α-cristobalite SiO2(101) with 4.9 Q³ silanols/nm², C atom (in C6H16MoN3; bonded to 3 H and C; one of 3 alike) of the adsorbed product of the step O-Mo(NtBu)2(NMe2)* → O-Mo(NtBu)(NMe2)(NH)* + Me2C=CH2 (earlier: Mo(NtBu)2(NMe2)2 binds at O-H and loses NMe2 as HNMe2), coverage 0.61 × 10¹⁴ cm⁻² by HSE06 ΔSCF on r²SCAN+rVV10 geometries (remark: not checked against measurements; the product may have lower forms) → core-level C 1s binding-energy shift (relative to C bonded to 3 H and C in gaseous Mo(NtBu)2(NMe2)2) 0.45 eV